Simulation summary

H_i in the interfacial region of HfSiO<sub>4</sub> on Si(001) (4.1 Å into the amorphous HfSiO4 from interface 2, the lower (001) face of Si against HfSiO4, bonded to 1 O at charge +1, bonded to 1 Hf + 1 Si at charge -1, Fermi level at the VBM of Si, against H2 molecules) was studied in HISS (remark: one site in one model; not checked against measurements), where its defect formation energy E<sub>f</sub> for q = -1 equals 1.83 eV.
An O atom (bonded to 5 Zn; 3.91 Å from the defect) at interstitial H (charge -1; as a hydroxyl; nearest metals Zn at 2.3 Å, Zn at 2.5 Å, Zn at 2.7 Å, In at 2.7 Å and In at 2.7 Å) in amorphous In-Zn mixed oxide with a molar In-to-Zn ratio of 1:3 was studied in r2SCAN (remark: such values missed their lab check; a learned potential made the glass; it may ionize in a larger cell; metals trap two of the electrons, and in HSE06 such forms are almost never as stable as charge +1), where its ¹⁷O quadrupole coupling C_Q (eQV_zz/h) equals 2.79 MHz and its EFG asymmetry parameter η equals 0.35.
Ti diffusion via vacancies in tetragonal Al<sub>3</sub>Ru<sub>2</sub> [I4/mmm] (Al-site substitutional–vacancy pair, vacancy also on the Al site) was studied in PBEsol on r2SCAN geometries (remark: the same calculation in r2SCAN missed its lab check; a lower, disordered structure isn't counted; an upper bound), where its E<sub>a</sub> for diffusion at constant c<sub>v</sub> equals 0.91 eV.
Within binary-encounter-Bethe (BEB) theory on G0W0 levels//ωB97X-D3(BJ), gaseous (SiH2O)3 (name: cyclotrisiloxane) (remark: not checked against measurements) is found to have a Maxwellian electron-impact ionization rate coefficient at T<sub>e</sub> = 2 eV of 1.7e-16 m³/s, a Maxwellian electron-impact ionization rate coefficient at T<sub>e</sub> = 3 eV of 1.9e-15 m³/s, a Maxwellian electron-impact ionization rate coefficient at T<sub>e</sub> = 5 eV of 1.5e-14 m³/s and a Maxwellian electron-impact ionization rate coefficient at T<sub>e</sub> = 10 eV of 9.1e-14 m³/s.
Within r2SCAN, a Si-on-N antisite defect complexed with a Mg substitutional on Si in beta-Si<sub>3</sub>N<sub>4</sub> [P6<sub>3</sub>/m] (on N bonded to 3 Si at 1.73 Å on average, magnetization 1 μB per cell at charge 0 and 0 μB per cell at charge -1, not the lowest-energy form at charge -1) (remark: such barriers missed their lab check, and real ones can be far lower) is found to have a classical barrier to electron trapping by the defect in charge state 0, from configuration-coordinate curves of 0.23 eV, a Marcus barrier for electron capture in charge state 0 of 0.18 eV and a hole capture barrier from Marcus theory (initial charge state -1) of 1.91 eV.
Within harmonic transition-state theory on optB88-vdW//rev-vdW-DF2, the reaction RuCl2* + H* → RuCl* + HCl* on Al/Ru-terminated RuAl(110) (remark: the same calculation in rev-vdW-DF2 missed its lab check on barriers; the barrier may be too low, as DFT didn't follow the whole path; the saddle is mainly another motion than the bond's breaking) is found to have a log10(k<sub>f</sub>/s⁻¹) at 200 °C, per site at unit coverages of -7.5, a log10(k<sub>f</sub>/s⁻¹) at 300 °C, per site at unit coverages of -3.7, a log10(k<sub>f</sub>/s⁻¹) at 400 °C, per site at unit coverages of -1.0 and a log10 of the reverse rate coefficient in s⁻¹ per surface site at 300 °C, for unit coverages of the reacting species of 6.8.
Within r2SCAN + spin-orbit coupling + Boltzmann transport with a constant mean free path, TaS3 [C2/m] (r2SCAN structure, axes b < c < a) (remark: the same calculation in r2SCAN missed its lab check; without dispersion, so weakly bound layers or chains may lie too far apart; the mean Hall coefficient's sign depends on the scattering that is assumed; may not be converged; so anisotropic that a polycrystal's value can lie far from the mean; numerically unsure, as it hardly conducts in one direction) is found to have a directional mean of the ordinary Hall coefficient for ω<sub>cτ</sub> ≪ 1 at 295 K (R<sub>H</sub> < 0 for electrons) of 6.05 ×10⁻¹⁰ m³/C.
B on the Si site at the tetragonal MoSi<sub>2</sub>(110)/TiN(001) coincidence interface (Γ = 1/1.06 atoms/nm², 6:12 interface supercell, twisted by 1.7°, TiN lattice strained 2.7% and -3.8%) was studied in RPBE (remark: the same calculation in r2SCAN missed its lab check; an idealized interface, with no sites tried inside the TiN), where its Rice-Wang change in cleavage work per impurity atom (negative when embrittling), impurity left on the MoSi<sub>2</sub> side of the cleaved interface equals 0.56 eV.
Within LAK on r2SCAN geometries, a Ga atom (bonded to 5 O at 1.88 to 2.01 Å) in amorphous Ga2O3 (defect-free, quenched sample 8) (remark: such values missed their lab check; a learned potential made the glass; the sign means little, as η is near 1) is found to have a ⁷¹Ga quadrupole coupling C_Q (eQV_zz/h) of -18.3 MHz.
The reaction Mn* + Cl* + H(Me2amd)(g) → Mn(Me2amd)* + HCl(g) (Me2amd = N,N'-dimethylacetamidinate) at a top Mn atom (originally bonded to 5 Cl) on (10-14) MnCl<sub>2</sub> (simulation cell with a 1.58 nm² cross-section parallel to the surface) was studied in RPBE//r2SCAN+rVV10 (remark: not checked against measurements), where its reaction energy of ligand uptake equals 0.95 eV.
the ligand-exchange pathway from W(CH<sub>3</sub>)<sub>6</sub> + AlH<sub>3</sub> to WH(CH<sub>3</sub>)<sub>5</sub> + AlH<sub>2</sub>(CH<sub>3</sub>) in the gas phase was studied in ωB97X-D3(BJ), where its R_W–C (reacting bond in reactant 1) equals 2.13 angstrom, its first-reactant Mayer bond order for the W–C bond that undergoes reaction equals 1.09, its Hirshfeld partial charge on the W atom of the first reactant equals 0.64 e, its d(Al–H) of the reacting bond in the second reactant equals 1.59 angstrom, its Mayer bond order of the reacting Al-H bond in the second reactant equals 0.95 and its aluminum partial charge in reactant 2 (Hirshfeld scheme) equals 0.49 e.
An O atom (bonded to 1 In and 2 Ga; 2.93 Å from the defect) at an O vacancy holding two H (charge +2; as one H on metal and a hydroxyl; the missing O was bonded to 1 In and 2 Ga; nearest metals Ga at 1.9 Å, In at 2.2 Å, Ga at 2.5 Å, Ga at 2.8 Å and Ga at 3.6 Å) in amorphous In-Ga mixed oxide with a molar In-to-Ga ratio of 1:2 was studied in r2SCAN (remark: such values missed their lab check; a learned potential made the glass), where its ¹⁷O quadrupole coupling C_Q (eQV_zz/h) equals 5.11 MHz and its EFG asymmetry parameter η equals 0.02.
hexagonal Re [P6<sub>3</sub>/mmc] (under uniaxial tension along [10-10], all other stress components relaxed) was studied in PBEsol (remark: not checked against measurements; in r2SCAN the structure is unstable, or nearly so, even before it's strained; earlier instabilities weren't tested), where its ε<sub>eng</sub> at peak tensile stress equals 22.5 %.
an isolated Ta adatom at the A step of stepped Pd(111) (square microfacet) was studied in r2SCAN+rVV10 (remark: the adatom is metastable, as it's lower once it enters or rearranges the surface; the program warned about an electronic state; the slab's magnetism may be an artefact), where its energy change on moving from the terrace to the foot of the step equals -1.658 eV.
C on O's site with added H near the interface of amorphous Al2O3 on β-Ga2O3(-201) (distance into β-Ga<sub>2</sub>O<sub>3</sub> from interface 1: 3.4 Å) was studied in HISS (remark: one site in one model; includes a wider rearrangement of the stack; an unsure charge correction; its depth differs with its charge; the passivant doesn't stay bonded at the defect; not checked against measurements), where its binding energy with respect to atomic H (positive = exothermic binding), q = +4 → +4 equals 1.62 eV, its binding energy (positive if bound) relative to a free H atom (Fermi level at the VBM of β-Ga2O3) equals 5.43 eV and its binding energy (positive if bound) relative to a free H atom (Fermi level at mid-gap of β-Ga2O3) equals 2.75 eV.
NH<sub>3</sub> on PF<sub>3</sub>-precovered Rh(111) (3.0 PF<sub>3</sub>/nm²) (1.01 nm² of surface per periodic cell) was studied in RPBE//rev-vdW-DF2 (remark: the same calculation in rev-vdW-DF2 missed its lab check on clean surfaces), where its adsorbate binding energy (negative = attractive) equals -0.67 eV and its adsorption energy relative to that on the clean surface (positive = destabilized) equals -0.08 eV.